DFT results

r²SCAN gives an O atom (bonded to 3 In; 2.65 Å from the defect) at interstitial H (charge -1; as a hydroxyl; nearest metals In at 2.6 Å, In at 2.6 Å, In at 3.2 Å, Ga at 3.2 Å and In at 3.3 Å) in amorphous InGaO_x (In/Ga = 3/1) (remark: not checked against measurements; a learned potential made the glass; it may ionize in a larger cell; metals trap two of the electrons, and in HSE06 such forms are almost never as stable as charge +1; without the cell's charged background, about 0.2 eV higher per unit of positive charge; with the core hole its sign may differ) an initial-state O 1s binding energy relative to the average for oxygen in the defect-free film of -0.16 eV and an initial-state O 1s core-level binding energy shift relative to the same atom in the defect-free structure of -0.12 eV.